First-principles data

Task: estimate the r²SCAN result for Cu2GaAlO4 (P-3m1).
Answer: electron mass (in the ab plane) 0.70 m_e and electron mass (along c) 0.45 m_e